Task: estimate the HSE result for Mg on Ga's site next to a vacancy of P in zinc-blende GaP in F-43m (charge +1, spin 1/2, about C3v symmetry, nucleus: Ga with 4 P at 2.36 to 2.39 Å, 3.67 Å from the atom with the most spin, mean of 3 alike) (remark: this charge is never the stable one; the isotropic part lacks core polarization).
Answer: gallium-69 hyperfine parameter along the principal axis of weakest coupling 11.2 MHz, gallium-69 hyperfine parameter along the principal axis of second-strongest coupling 11.6 MHz and gallium-69 hyperfine parameter along the principal axis of strongest coupling 16.1 MHz

Q: What does r²SCAN give for fluorine incorporated on the carbon sublattice complexed with a carbon vacancy in 4H-silicon carbide (on the hexagonal site of C and the quasi-cubic site of C, net spin 0 μB at charge +1 and 1 μB at charge 0, in a metastable form at charge 0) (remark: it has rearranged away from the named sites; such barriers missed their lab check, and real ones can be far lower)?
A: The Marcus barrier for conduction-band electron capture by the +1 charge state is 0.03 eV, the classical thermal barrier for hole capture from the 1D configuration-coordinate model, starting charge state 0 is 1.77 eV and the Marcus barrier for hole capture in charge state 0 is 1.24 eV.

Task: estimate the HSE result for manganese incorporated on the boron sublattice in c-boron nitride (charge +2, spin 1, about Td symmetry, nucleus: B with 4 N at 1.55 to 1.57 Å, 4.44 Å from the atom with the most spin, mean of 12 alike).
Answer: ¹¹B quadrupolar coupling constant C_Q -0.23 MHz, quadrupolar asymmetry parameter η_Q 0.51 and Voronoi atomic spin population ρ 0.001 electrons

Task: estimate the r²SCAN result for an O atom (neighbours Ga at 1.86 Å (which has 5 O), Zn at 2.03 Å (5 O), In at 2.10 Å (6 O); 2.85 Å from the defect) at interstitial H (charge -1; as H on metal; nearest metals Zn at 1.7 Å, Zn at 2.0 Å, In at 2.4 Å, In at 2.8 Å and Ga at 3.6 Å) in amorphous In-Ga-Zn-O (In:Ga:Zn = 2:3:1) (remark: not checked against measurements; a learned potential made the glass; usually not the lowest form at this charge; includes a lasting rearrangement of the glass; without the cell's charged background, about 0.2 eV higher per unit of positive charge; with the core hole its sign may differ).
Answer: initial-state chemical shift of the O 1s binding energy from its mean in the defect-free film -1.00 eV and O 1s binding energy shift in the initial-state approximation, relative to the same atom without the defect -0.49 eV

Task: estimate the r2SCAN on HSE06 geometries result for zinc incorporated on the aluminum sublattice complexed with an aluminum vacancy in sapphire (alumina) (charge -1, spin 3/2, about C1 symmetry, nucleus: O with 4 Al at 1.86 to 2.07 Å, 4.86 Å from the atom with the most spin) (remark: the ground state is unsure; in a test radical the isotropic part was over 25% off the all-electron value).
Answer: isotropic part of the ¹⁷O hyperfine tensor -12.8 MHz and anisotropic part b of the ¹⁷O hyperfine interaction (A∥ = a_iso + 2b) -8.28 MHz

Task: estimate the r2SCAN ΔSCF on r2SCAN+rVV10 geometries result for a C atom (in C5H8N2; bonded to 2 N, and to O of the surface) of reacted 1,3-dimethylimidazol-2-ylidene (turned into C5H8N2O (with O from the slab, with no bond to the surface)) on bare Cu2O(111) (coverage 0.81 per nm²) (remark: not checked against measurements; another termination may be more stable; the surface is metastable, as it has a lower form; includes a rearrangement of the slab; other products may be lower; less sure, as electrons probably drifted into a level that the hole pulls down).
Answer: core-level C 1s binding-energy shift relative to C bonded to 2 N in gaseous IMe 3.59 eV and final-state (screening) part of the C 1s shift (relative to C bonded to 2 N in gaseous IMe) -1.33 eV

Task: estimate the PBEsol (partly with r2SCAN force constants) + T-matrix and Boltzmann transport result for hydrogen in an interstitial position in indium gallium zinc oxide in R3m (ordered model, charge +1, no free-carrier scattering, 1e20 defects/cm³, 300 K, relaxation-time approximation) (remark: the same calculation in r2SCAN missed its lab check on dopants that give free carriers; the defect's scattering is probably a little low; the real, disordered material conducts heat much less well; rough, as an atom is too loosely held to be harmonic).
Answer: phonon mean free path (MFP) at which cumulative κ reaches 50% of the total 180 nm

Task: estimate the optB86b-vdW on r2SCAN geometries result for iron diffusion by exchange with a vacancy in tungsten carbide in P-6m2 (on W's site, paired with a vacancy of W).
Answer: Fe magnetic moment in the lowest-energy configuration 0 μ_B

Task: estimate the r2SCAN+rVV10 result for ruthenocene on clean Ru(0001) (coverage 0.99 per nm², intact) (remark: partly dissociated, with a bond stretched by over 18%).
Answer: total Bader charge summed over the adsorbate atoms, net of nuclear charge -0.40 e

Q: What does PBEsol on r2SCAN geometries give for a rhodium substitutional in aluminum in Fm-3m (remark: not checked against measurements)?
A: The Rh defect formation energy (reference: elemental bulk Rh) is -1.97 eV.

Task: estimate the HSE06 ΔSCF on r2SCAN+rVV10 geometries result for a surface Ti atom (bonded to 5 O, and to N of the adsorbate; 0.7 Å below the adsorbate-free surface's top heavy atom) beside intact adsorbed pyridine on clean anatase TiO2(101) surface (coverage 0.86 per nm²) (remark: less sure for a transition metal in a compound).
Answer: Ti 2p3/2 CLS relative to the substrate component -0.04 eV

Task: estimate the LAK on r2SCAN geometries result for an O atom (bonded to 1 In, 1 Ga and 1 Zn at 1.84 to 2.11 Å) in amorphous In-Ga-Zn-O (In:Ga:Zn = 2:1:2) (defect-free, quenched sample 5) (remark: such values missed their lab check; a learned potential made the glass).
Answer: ¹⁷O C_Q 5.12 MHz

Task: estimate the B2GP-PLYP-D3(BJ)//ωB97X-D3(BJ) result for the gas-phase dissociative ionization e⁻ + Co(acac)(CO) → Co(acac)⁺ + CO + 2 e⁻ (acac: acetylacetonato) (remark: not checked against measurements).
Answer: reaction threshold energy from thermochemistry at 0 K 8.82 eV

Q: What does harmonic transition-state theory on rev-vdW-DF2 give for the reaction AlH3(N(CH3)3)* → AlH3* + N(CH3)3* on Mo(110) precovered with 2.3 (Cp) per nm² (1.75 nm² cell) (remark: this method missed its lab check on clean surfaces' barriers; it may split as it lands; may be too fast, as any rise to the separated fragments isn't counted)?
A: The base-10 logarithm of the forward reaction rate constant in s⁻¹ at 200 °C is 3.9, the base-10 logarithm of the forward reaction rate constant in s⁻¹ at 300 °C is 5.6 and the base-10 logarithm of the forward reaction rate constant in s⁻¹ at 400 °C is 6.9.

Q: What does harmonic transition-state theory on r2SCAN+rVV10//rev-vdW-DF2 give for the reaction Ti(N(CH3)2)2Cl2* + SiH3* → Ti(N(CH3)2)2Cl* + SiH3Cl* on Si-terminated C49-TiSi2(021) (axes a < c < b) (remark: the same calculation in rev-vdW-DF2 missed its lab check on barriers)?
A: The log10 k_fwd (s⁻¹ per site, unit coverages) at 200 °C is 0.7, the log10 k_fwd (s⁻¹ per site, unit coverages) at 300 °C is 2.8, the log10 k_fwd (s⁻¹ per site, unit coverages) at 400 °C is 4.3 and the lg(k_rev/s⁻¹) at 300 °C, site-normalised, unit coverages is 10.8.

Task: estimate the ωB97M-V/SMD//B3LYP-D4 with no outer waters result for the aqueous [Ca(HSO4)(H2O)7]⁺ ion (square antiprismatic, singlet, ligand bound by 1 sulfuryl O, protonated at sulfuryl O; ligand, in any protonation state: sulfate).
Answer: IAO charge on Ca 1.75 e, intrinsic atomic orbital charge on the hydrogen sulfate ligand -0.98 e, mean IAO fragment charge per aquo ligand 0.03 e and IAO partial charge of the most positively charged hydrogen atom 0.431 e

Q: What does r2SCAN+rVV10 on rescaled r2SCAN geometries give for O trapped at a vacancy of Ta in Ta5N6 in P63/mcm (the lowest of the inequivalent Ta sites, O next to 2 Ta and 4 N, including the vacancy's formation, O taken from O2 gas, removed Ta referred to the pure element) (remark: not checked against measurements; the real crystal is probably full of vacancies, unlike this ideal one; a site further from the vacancy may bind it more)?
A: The energy of solution ΔE_sol (ZPE not included) is 0.79 eV and the solution energy including r2SCAN zero-point energy is 0.85 eV.

Task: estimate the r2SCAN with semicore states result for an O atom (bonded to 3 In and 1 Ga at 1.97 to 2.32 Å) in amorphous oxide of In and Ga in the atomic ratio 3:1 (defect-free, quenched sample 6) (remark: such values missed their lab check; a learned potential made the glass).
Answer: ¹⁷O C_Q 2.40 MHz

Q: What does B3LYP-D4/C-PCM with no outer waters give for the water-solvated [Zr(C6H8N3O2)(OH)3] complex (distorted octahedral, singlet, ligand bound by 1 amine N, 1 carboxyl O and 1 ring N, protonated at ring N; ligand, in any protonation state: L-histidinate)?
A: The Zr–O_carboxyl bond distance is 2.194 Å, the Zr–N(amine) bond length is 2.380 Å, the Zr-N(ring) coordination bond length is 2.395 Å, the shortest Zr–OH bond length is 1.997 Å and the maximum Zr–OH bond distance is 2.015 Å.

Task: estimate the rev-vdW-DF2 result for solid Fe(C13H12O) (C13H12O has SMILES [O-]C(CC[c-]1cccc1)=C1C=CC=C1) (molecular crystal, space group P21/c, 4 formula units per primitive cell) (remark: this method missed its lab check on differences between like compounds; this functional's sublimation energies depend on the pseudopotentials).
Answer: E_sub (no ZPE or thermal corrections) 113.3 kJ/mol, heat of sublimation at 298 K (approximated as static energy − 2RT) 108.4 kJ/mol, energy cost of breaking up the lattice into free molecules without geometry relaxation 115.3 kJ/mol and energy change on relaxing an isolated molecule from its crystal geometry -2.0 kJ/mol

Task: estimate the transition-state theory on r2SCAN+rVV10 result for the reaction O-Ta(NMe2)4* + H2O → O-Ta(NMe2)3(OH)* + HNMe2 (co-reactant's ligand exchange; following O-H* + Ta(NMe2)5 → O-Ta(NMe2)4* + HNMe2; the grafted Ta is bonded to one O and one OH of the surface) on monoclinic HfO2(-111) ALD starting surface with 2.3 terminal hydroxyls and 2.3 bridging hydroxyls (OH) per nm² (1.31 nm² cell) (remark: this method missed its lab check on barriers; a barrierless path may exist; the barrier may be largely the molecule's release from another site).
Answer: log k (base 10, s⁻¹) referenced to the adsorbed state, T = 400 °C 4.5

Q: What does ωB97X-D3(BJ) give for the product complex of the gas-phase protolysis Ir(MeCp)(chd) + HBr → Ir(chd)Br + MeCpH (singlet; MeCpH: 1-methylcyclopentadiene, chd: 1,3-cyclohexadiene)?
A: The entropy relative to the separated reactants at 298 K and 1 bar is -163.9 J/(mol K) and the Hirshfeld fragment charge (first reactant) is 0.22 e.

Q: What does r2SCAN+rVV10 give for the etch step (*N)2(*NH)Si(SH) + HCl(g) → (*N)2(*NH)SiCl + H2S(g) (HCl replacing SH) on β-Si3N4(0001) with 6.0 NH2 and 6.0 NH per nm² (1.50 nm² cell) (remark: this method missed its lab check on barriers; a higher saddle may lie on the way; a lower path may exist; a proton is already shared or passed in the adsorbed state; the saddle may be that of another motion)?
A: The energy barrier from the adsorbed reactants to the transition state is 2.24 eV.

Q: What does r2SCAN+rVV10 give for rock salt AlN with P on 8.33% of the anion sites (stress-free, Al48P4N44 cell)?
A: The average Bader charge of Al is 2.52 e, the average Bader charge of N is -2.53 e and the average Bader charge of P is -2.44 e.

Q: What does TASK on r2SCAN geometries give for Ta-doped rutile GeO2 (P42/mnm) with 2.08% of the Ge sites substituted (7.5×10²⁰ cm⁻³) (periodic array of neutral dopants, at the undoped r2SCAN lattice, no spin-orbit coupling) (remark: not checked against measurements)?
A: The theoretical mean energy of the majority-spin in-gap impurity band above the valence band maximum is 3.39 eV, the theoretical onset of the in-gap majority-spin impurity band (VBM set to zero) is 3.38 eV, the theoretical upper edge of the majority-spin impurity band in the gap, measured from the valence band maximum is 3.39 eV, the occupied fraction of the impurity-derived majority-spin gap states is 96 %, the Ta character of the majority-spin in-gap impurity band is 77 % and the degree of localisation of the majority-spin in-gap impurity band on the atoms neighbouring Ta is 3 %.

Q: What does BEEF-vdW on rev-vdW-DF2 geometries give for an ordered monolayer of the alkyne C12H5F17 (R-C≡CH → RCC* + ½ H2, R = 1H,1H,2H,2H-perfluorodecyl) on bare TiN(100) (remark: this kind of calculation missed its lab check)?
A: The grafting density σ with minimum energy per molecule (σ = 2.8, 3.2 or 3.74) is 3.20 molecules/nm².

Q: What does DD-r2SCAN give for As on O's site in bixbyite In2O3 in Ia-3 (net spin 0 μB at charge +5 and 1 μB at charge +4, in a metastable form at charge +5) (remark: it has rearranged away from the named sites; one charge is never the lowest (negative U); an unsure charge correction; such values missed their lab check)?
A: The vertical photoionization energy for electron emission from charge state +4 is 3.22 eV.

Task: estimate the rev-vdW-DF2//r2SCAN+rVV10 result for the reaction H(g) + F* → HF(g) (abstraction by a radical) at a surface C atom on otherwise H-terminated diamond (111) surface (a neighbouring C bears H, 0.88 nm² cell) (remark: not checked against measurements).
Answer: adsorption energy prior to reaction, negative for binding -0.04 eV, E_rxn (separated products vs. separated reactants) -0.92 eV, reaction energy from separated reactants to adsorbed products, before desorption -0.96 eV and energy of desorption of the gaseous product 0.03 eV

Q: What does HSE06-D3(BJ)//r2SCAN+rVV10 give for the reaction B(CH3)3(g) → B(CH3)2* + CH3* (dissociative adsorption; the two halves go to the two atoms of one dimer) at whichever two nearby dimer atoms give the lowest path (bare Ge and bare Ge) on clean Ge(001)-2×1 (2.56 nm² cell) (remark: r2SCAN+rVV10 missed its lab check on barriers)?
A: The activation barrier from the adsorbed state is 0.57 eV, the transition-state energy relative to the separated reactants is 0.01 eV, the backward reaction barrier is 1.28 eV and the overall energy barrier (largest rise from any state to a later one) is 0.57 eV.

Task: estimate the r2SCAN+rVV10 result for the reaction Zr-O + HBr → Zr-Br + H-O of one molecule with one Zr-O bond in Zr2Al2O7 glass (at one 2.19 Å bond picked as typical, with the attacked Zr bonded to 7 O, and the leaving O to 1 Al and 3 Zr at angles of 101°, 105° and 114° to the bond) (remark: a learned potential made the glass; other bonds change too; the attacked bond doesn't fully break).
Answer: ZPE correction to the reaction energy (from the gas-phase molecule and pristine glass) 0.17 eV

Q: What does r2SCAN ΔSCF give for a Ga atom (neighbours O at 1.85, 1.86, 1.92 and 1.96 Å; nearest metal Ga at 3.03 Å; 3.26 Å from the defect) at interstitial H (charge +1; as a hydroxyl; nearest metals Ga at 2.4 Å, Ga at 2.5 Å, Ga at 2.8 Å, Ga at 3.0 Å and Ga at 3.1 Å) in amorphous Ga2O3 (remark: not checked against measurements; a learned potential made the glass; includes a lasting rearrangement of the glass; without the cell's charged background, about 0.2 eV higher per unit of positive charge)?
A: The Ga 2p core-level binding energy shift relative to the Ga average in the defect-free film is 0.35 eV.

Task: estimate the r2SCAN ΔSCF on HSE06 geometries result for an added F atom (bonded to 1 Al at 1.91 Å; 1.4 Å into the Al0.25Ga0.75N from the interface at the Ga face (0001) of Al0.25Ga0.75N) at an N vacancy with added F (charge +2; 1.4 Å into the Al0.25Ga0.75N from the interface at the Ga face (0001) of Al0.25Ga0.75N) in a stack of Al2O3-on-Al0.25Ga0.75N heterostructure with (0001) substrate orientation (remark: atoms' shifts narrowly missed their lab check; one small model of the interface; the glass has partly ordered).
Answer: fluorine 1s core-electron binding energy (ref. Al0.25Ga0.75N VBM, single-line experimental calibration) 686.05 eV